Simulation summary

Sc(AsF6)F2 [P-1] / r2SCAN / volume per atom 13.9 Å³/atom
Sr6Pb2NF [P4/mmm] / r2SCAN+rVV10 / calculated density 5.65 g/cm3 / ΔE vs. competing phases 44 meV atom⁻¹ / cohesive energy 3.66 eV/atom
LaYGa2O6 [Pmn21] / r2SCAN+rVV10 / volume per atom 11.4 Å³/atom
Nb2Fe [Pmmm] / PBEsol / elastic shear modulus 55 GPa / Young's modulus of elasticity 152 GPa
VSb2 [I4/mcm] / r2SCAN / calculated density 7.62 g/cm3 / ΔE vs. competing phases 105 meV atom⁻¹ / cohesive energy 3.34 eV/atom / total density of states (TDOS) at E_F 0.46 per eV per atom
GaSiAsO5 [P21] / r2SCAN+rVV10 / theoretical band gap 4.14 eV
Mn3CoPd2 [P4/mmm], transition: Curie / r2SCAN linear response / mean-field Curie temperature from linear-response theory 1217 K / Weiss temperature from linear-response exchange parameters 507 K
BiZn2Mn2GaTe4 [R3m] / r2SCAN+rVV10 / elastic shear modulus 18 GPa / Young's modulus of elasticity 48 GPa
Ti4MnIn2Ga [Pmmm] / r2SCAN / theoretical band gap 0.00 eV
Mg3SbAs [P3m1] / HSE06+D3 / E_form -0.59 eV/atom
NiRh2O4 [Imma] / r2SCAN+U / volume per atom 11.0 Å³/atom
Fe2Ni2Ir [P4_2/mnm] / r2SCAN / E_form -0.11 eV/atom